DFT results

Compound & Space group & Method & Net moment [μB per atom] \\
\hline
La2IrS5 & Pbam & DFT-r2SCAN & 0.07 \\
Fe$_4$Ir$_2$GaSi & No. 115 & DFT-r2SCAN & 1.36 \\
Sc$_4$Co$_5$Al & No. 123 & DFT-r2SCAN & 0.00 \\
Sr$_2$FeTiO$_6$ & No. 123 & r²SCAN+U & 0.40 \\
CuZnP$_2$O$_7$ & No. 2 & r²SCAN+U & 0.00 \\
Sc$_4$Mg$_3$In & No. 139 & DFT-r2SCAN & 0.00 \\
Ba3Co2Sn7 & Cmmm & DFT-r2SCAN & 0.00 \\
TlMgNpCl$_6$ & No. 163 & r²SCAN+U & 0.44 \\
Rb$_2$KOsO$_4$ & No. 139 & DFT-r2SCAN & 0.00 \\
Rb$_2$Co(H$_2$P$_2$O$_7$)$_2$·2H$_2$O & No. 2 & r²SCAN+U & 0.10 \\
Sr$_3$Co$_2$TiO$_9$ & No. 5 & r²SCAN+U & 0.40 \\
Ce$_3$AgS$_6$ & No. 36 & DFT-r2SCAN & 0.00 \\
Y$_3$CoGe$_2$ & No. 62 & DFT-r2SCAN & 0.01 \\
CaMo2O4 & Pnma & r²SCAN+U & 0.00 \\
Zn$_3$Al$_{24}$O$_{40}$ & No. 8 & DFT-r2SCAN & 0.03 \\
La$_8$GeP$_5$ & No. 82 & r²SCAN+rVV10 & 0.04 \\
Mn5Sb & Cmmm & DFT-r2SCAN & 0.52 \\
MoNi$_{12}$Sn$_3$ & No. 123 & DFT-r2SCAN & 0.04 \\
Fr$_2$LiYbCl$_6$ & No. 225 & r²SCAN+rVV10 & 0.10 \\
Cs2MgPuBr6 & Fm-3m & r²SCAN+rVV10 & 0.60 \\
NaCr(CO$_3$)(PO$_4$) & No. 4 & r²SCAN+U & 0.18 \\
TiCrAl$_6$ & No. 123 & DFT-r2SCAN & 0.00 \\
ammineite (Cu(NH$_3$)$_2$Cl$_2$) & - & r²SCAN+rVV10 & 0.00 \\
NpSn$_2$F$_8$ & No. 12 & r²SCAN+rVV10 & 0.27 \\
AlAmTaO$_5$ & No. 15 & DFT-r2SCAN & 0.00 \\
HfCo$_2$RuB & No. 123 & DFT-r2SCAN & 0.00 \\
Bi$_2$CuO$_3$(SO$_4$) & No. 15 & DFT-r2SCAN & 0.00 \\
YFeO3 & P63/mmc & r²SCAN+U & 0.00 \\
Rb3NpO4 & P2/c & DFT-r2SCAN & 0.25 \\
TiTaNi & No. 69 & DFT-r2SCAN & 0.05 \\
CrNi$_2$Rh$_5$ & No. 139 & DFT-r2SCAN & 0.11 \\
Y$_2$Ni$_5$Pt$_5$ & No. 47 & DFT-r2SCAN & 0.29 \\